{"compound": "bare α-Al2O3(0001)", "system": "surface Al atom (bonded to 3 O, and to P of the adsorbate; 0.2 Å above the adsorbate-free surface's top heavy atom) beside intact adsorbed PCl3, coverage 0.73 per nm²", "method": "PBEsol ΔSCF on r²SCAN+rVV10 geometries", "remark": "its lab check passed, but had no case like this; at best metastable, as a reacted form is lower", "Al 2p3/2 chemical shift referenced to the substrate's own Al 2p3/2 line [eV]": -0.15}
{"compound": "non-crystalline GeO2", "system": "reaction Ge-O + NH3 → Ge-NH2 + H-O of one molecule with one Ge-O bond, for one 1.76 Å Ge–O bond selected for low product energy, attacked Ge coordinated by 4 O, leaving O by 2 Ge, Ge–O–Ge angle 142°", "method": "r²SCAN+rVV10", "remark": "this method missed its lab check on reaction energies; a learned potential made the glass", "Gibbs energy of reaction ΔrG (25 °C, all partial pressures 1 bar) [eV]": -0.33, "Gibbs energy of reaction ΔrG (400 °C, all partial pressures 1 bar) [eV]": 0.30, "Gibbs energy of reaction ΔrG (900 °C, all partial pressures 1 bar) [eV]": 1.09}
{"compound": "amorphous In-Ga-Zn oxide (In:Ga:Zn = 1:4:1)", "system": "O atom (bonded to 3 Ga; 3.95 Å from the defect) at an O vacancy (charge +2; the missing O was bonded to 1 Ga and 2 Zn; nearest metals Ga at 2.2 Å, Zn at 2.4 Å, Zn at 2.6 Å, Ga at 3.2 Å and Ga at 3.5 Å)", "method": "r2SCAN", "remark": "such values missed their lab check; a learned potential made the glass; includes a lasting rearrangement of the glass", "¹⁷O quadrupolar coupling constant C_Q [MHz]": 5.72, "asymmetry ηQ of the quadrupole coupling tensor": 0.15}
{"compound": "amorphous gallium zinc oxide with an atomic Ga:Zn ratio of 1:5", "system": "Ga atom (bonded to 4 O; 3.11 Å from the defect) at an O vacancy with one H 2.3 Å away (charge -1; as H on metal; the missing O was bonded to 1 Ga and 3 Zn; the metals nearest to the vacant site are Zn at 1.3 Å, Ga at 1.5 Å, Zn at 2.0 Å, Zn at 2.4 Å and Zn at 3.5 Å)", "method": "r2SCAN", "remark": "such values missed their lab check; a learned potential made the glass; metals trap two of the electrons, and in HSE06 such forms are almost never as stable as charge +1", "NQCC C_Q for Ga-71 [MHz]": -17.3, "asymmetry ηQ of the quadrupole coupling tensor": 0.53}
{"compound": "bare Mo(110)", "system": "Al atom (in C2H6Al; bonded to 2 C, and to 3 Mo of the surface) of the adsorbed product of the step AlHMe2 → AlMe2* + H*, coverage 0.89 per nm²", "method": "PBEsol ΔSCF on r²SCAN+rVV10 geometries", "remark": "not checked against measurements; the product may have lower forms", "core-level Al 2p3/2 binding-energy shift (relative to Al bonded to H and 2 C in gaseous AlHMe2, after adding the adsorbate-free surface's work function) [eV]": -2.74}
{"compound": "gas-phase ion-pair formation e⁻ + NiMe2(cod) → NiMe(cod)⁺ + CH3⁻ + e⁻", "system": "cod: 1,5-cyclooctadiene", "method": "B2GP-PLYP-D3(BJ)//ωB97X-D3(BJ)", "remark": "not checked against measurements; a ground state's spin is unsure", "thermodynamic threshold energy at 0 K [eV]": 8.35}
{"compound": "CHCN on the (001) face of Al/Cu-terminated η2-CuAl in the b < c < a setting", "method": "rev-vdW-DF2", "shortest C-Al distance (adsorbate C, surface Al) [Å]": 2.14, "shortest N-Al distance (adsorbate N, surface Al) [Å]": 1.94, "r(C–H) within the adsorbate [Å]": 1.09, "intramolecular C–C bond length of the adsorbed species [Å]": 1.37, "r(C–N) within the adsorbate [Å]": 1.20}
{"compound": "hexagonal SiC (4H, P6₃mc) with 3.0×10²¹ Cd atoms/cm³ occupying 6.25% of the C positions", "system": "periodic supercell, dopant charge state q = 0, h site next to 4 Si, undoped r2SCAN cell parameters, site point group 3m, SOC not included", "method": "TASK on r²SCAN geometries", "remark": "not checked against measurements; the structure may be peculiar to so small a cell; another form is close in energy, and other methods may prefer it; the conduction band edge is ill-defined", "doping-induced energy shift of the bottom level of the split CB edge manifold [eV]": -2.699, "spectral weight of the lowest level of the split conduction band edge [%]": 13, "ΔE of the second-lowest split CBM level (doped minus undoped) [eV]": 0.297, "spectral weight of the first excited sublevel of the split conduction band minimum (CBM) [%]": 10, "shift of the third-lowest component of the split CBM relative to the undoped CBM [eV]": 0.369, "spectral weight of the third-lowest CBM-derived level [%]": 50}
{"compound": "the reaction SiF2N(CH3)2* → SiFN(CH3)2* + F* on Si-terminated ZrSi2(021) (axes c < a < b)", "method": "rev-vdW-DF2", "remark": "not checked against measurements", "reaction energy E_rxn, non-interacting separate adsorbates [eV]": 0.05}
{"compound": "hydroxylated wz-ZnO(0001) (5.6 μ-OH nm⁻²)", "system": "surface Zn atom (bonded to 5 O, and to Cl of the adsorbate; 1.0 Å below the adsorbate-free surface's top heavy atom) beside intact adsorbed BCl3, adsorbate coverage of 0.92 per nm²", "method": "PBEsol ΔSCF on r²SCAN+rVV10 geometries", "remark": "its lab check passed, but had no case like this; the slab has an unscreened polarization field; the slab's own field lowers the top's lines by roughly 0.2 eV against the substrate's; at best metastable, as a reacted form is lower; a bond of the surface opens", "Zn 2p3/2 chemical shift referenced to the substrate's own Zn 2p3/2 line [eV]": -0.10}
{"compound": "clean Rh(111)", "system": "Si atom (in SiH; bonded to H, and to 3 Rh of the surface) of the adsorbed product of the step SiH2Cl* → SiH2* + Cl* (earlier: SiH2Cl2 dissociates at its bond to Cl), adsorbate coverage of 1.01 per nm²", "method": "r²SCAN ΔSCF on r²SCAN+rVV10 geometries", "remark": "its lab check passed, but had no case like this; the product may have lower forms", "Si 2p3/2 core-level binding energy relative to EF (calibrated against one experimental peak) [eV]": 99.03}
{"compound": "monoclinic ZrO2", "space_group": "P2_1/c", "system": "Hf dopant on a Zr site next to a Ti dopant on a Zr site (HfZr–TiZr), charge -2, spin 1, about C1 symmetry, nucleus: O with 3 Zr at 2.11 to 2.20 Å and 1 Ti at 2.26 Å, 2.26 Å from the atom with the most spin", "method": "DD-PBE0 on HSE06 geometries", "a_iso(¹⁷O) [MHz]": 1.96, "axial component of the ¹⁷O hyperfine tensor, (A∥ − A_iso)/2 [MHz]": -0.92, "oxygen-17 quadrupole coupling constant (QCC) [MHz]": -0.58, "integrated spin magnetization in the atom's Voronoi volume [electrons]": 0.038}